First-principles data

We ran DFT (r2SCAN) on a Zn atom (bonded to 4 O; 3.83 Å from the defect) at interstitial H (charge +1; as a hydroxyl; nearest metals Ga at 2.5 Å, Zn at 2.6 Å, In at 2.7 Å, Zn at 2.8 Å and In at 3.0 Å) in a-InGaZnO (In:Ga:Zn = 2:1:1) (remark: such values missed their lab check; a learned potential made the glass; includes a lasting rearrangement of the glass) and found that its quadrupole coupling C_Q of ⁶⁷Zn is -14.9 MHz and its field-gradient asymmetry η is 0.66. We ran DFT (r2SCAN) on GaN (P63mc) with O on 1.39% of the N sites (6.1×10²⁰ cm⁻³) (periodic array of neutral dopants, at the undoped r2SCAN lattice, no spin-orbit coupling) (remark: the same calculation in HSE06 missed its lab check) and found that its optical effective mass along c (undoped host with as many electrons in rigid bands) is 0.343 m_e and its optical effective mass perpendicular to c (undoped host with as many electrons in rigid bands) is 0.386 m_e. When O-for-N substitution in the TiN(001)/a-Al2O3/TiN(001) stack (excess O: 5.2 nm⁻²) (outermost electrode layer at interface 1, site coordinated by 5 Ti, 8.6×10¹³ cm⁻²) is calculated with DFT (r2SCAN) (remark: one site in one model), the length of the O atom's shortest bond, to Ti is 2.06 Å and the Bader charge of the O atom is -1.38 e. As measured, PbAuY (F-43m) has a = 6.729 Å (MgAgAs type, X-ray powder diffraction). We ran RPBE on half-Heusler PbAuY and found that its lattice constant a is 6.917 Å. When a 2-atom Ir cluster on a free monolayer of MoS2, with one top S in 16 missing (lowest form found, unreacted with the surface) is calculated with r²SCAN+rVV10 (remark: this method missed its lab check; each separated part has a vacancy of its own), the binding energy per atom against isolated adatoms (positive if bound) is -0.41 eV and the energy to detach one atom as an isolated adatom is -0.83 eV. When an O atom (neighbours Zn at 2.00 Å (which has 4 O), Zn at 2.02 Å (4 O), Zn at 2.08 Å (4 O), In at 2.15 Å (5 O); 2.62 Å from the defect) at interstitial H (charge -1; as H on metal; nearest metals Zn at 1.8 Å, In at 1.9 Å, Zn at 2.7 Å, Ga at 2.7 Å and In at 2.8 Å) in amorphous InGaZnO4 with a low mass density of 5.24 g cm⁻³ is calculated with HSE06 on r²SCAN geometries (remark: such values missed their lab check; a learned potential made the glass; usually not the lowest form at this charge; includes a lasting rearrangement of the glass), the quadrupole coupling C_Q of ¹⁷O is -1.40 MHz and the field-gradient asymmetry η is 0.44. When the reaction Hf(NEtMe)4 → C12H31HfN4* + H* (by C-H scission; Hf(NEtMe)4 = tetrakis(ethylmethylamido)hafnium) at a full inhibitor layer of butylphosphonic acid (bound by BuPO3H2 → PC4H10O3* + ½ H2; 5.4 per nm²), less one molecule per cell, on bare W(110) (1.48 nm² cell, gas at 10 Pa) is calculated with transition-state theory on rev-vdW-DF2//r²SCAN+rVV10 (remark: not checked against measurements; a higher saddle may lie on the way; an unconfirmed saddle; assumes that the H is carried off; the reference layer relaxed to a lower form; with estimated vibrations), the log10 of the net rate per site in s⁻¹, ignoring competing reactions (150 °C) is -33.4, the log10 of the net rate per site in s⁻¹, ignoring competing reactions (250 °C) is -28.4 and the log10 of the net rate per site in s⁻¹, ignoring competing reactions (350 °C) is -25.0. When a Si atom (bonded to 2 O at 1.59 to 1.61 Å, 1 F at 1.61 Å and 1 Si at 2.38 Å; bonded to the added F; 0.6 Å into the Si from the interface) at a regular Si-Si bond with added 2 F (charge 0; 1.1 Å into the Si from the interface) in a stack of Si(001)–SiO2 interface model 2 is calculated with hybrid DFT (HSE06) (remark: one small model of the interface), the intrinsic-atomic-orbital (IAO) charge of Si (ground state) is 1.51 e.